Simulation summary

DFT (r2SCAN) run on orthorhombic YNiB4 (Pbam) finished: color coordinate L* = 68, a* value = 4, b* = -1, CIELAB chroma C* = 4
DFT (r2SCAN) run on tetragonal MgPt4In3 (I4/mmm) finished: color coordinate L* = 82, a* value = -1, b* = 12, CIELAB chroma C* = 12
DFT (r2SCAN) run on orthorhombic Ni3Si (Pmmn) finished: color coordinate L* = 81, a* value = 0.00, b* = 5, CIELAB chroma C* = 5
DFT (r2SCAN) run on tetragonal Zr2FeRu (P4/mmm) finished: color coordinate L* = 77, a* value = 0.00, b* = -1, CIELAB chroma C* = 1
DFT (r2SCAN) run on cubic TiIrPdAl (F-43m) finished: color coordinate L* = 71, a* value = -3, b* = 1, CIELAB chroma C* = 3
DFT (r2SCAN) run on Ga2Al3 (R-3m) finished: color coordinate L* = 97, a* value = 0.00, b* = 0.00, CIELAB chroma C* = 0.00
r²SCAN+rVV10 run on monoclinic MnH2Se2 (C2/m) finished: color coordinate L* = 63, a* value = 0.00, b* = -2, CIELAB chroma C* = 2
DFT (r2SCAN) run on trigonal ScNb3Sn2C2 (P3m1) finished: color coordinate L* = 75, a* value = 2, b* = 2, CIELAB chroma C* = 3
DFT (r2SCAN) run on orthorhombic Y4Cu3Au (Pmm2) finished: color coordinate L* = 81, a* value = 1, b* = 13, CIELAB chroma C* = 13
DFT (r2SCAN) run on hexagonal MgRh3Ga2 (P6/mmm) finished: color coordinate L* = 84, a* value = -2, b* = 5, CIELAB chroma C* = 6
DFT (r2SCAN) run on tetragonal ScNbCo2 (P4/mmm) finished: color coordinate L* = 77, a* value = 0.00, b* = -1, CIELAB chroma C* = 1
DFT (r2SCAN) run on tetragonal Ta2Co2In (P4/mbm) finished: color coordinate L* = 79, a* value = 0.00, b* = 0.00, CIELAB chroma C* = 1